## amorphous TiO2 with 4.1 OH/nm², MoO2Br2 adsorbed, 1.46 nm² cell
rev-vdW-DF2//r2SCAN+rVV10 results
remark: not checked against measurements; one patch of a glass that a learned potential made
E_ads of the molecule (negative = bound): -1.00 eV

## amorphous HfO2 with 6.7 OH per nm², methylsilane adsorbed, 1.19 nm² cell
HSE06-D3(BJ)//r2SCAN+rVV10 results
remark: not checked against measurements; one patch of a glass that a learned potential made
E_ads of the molecule (negative = bound): -0.73 eV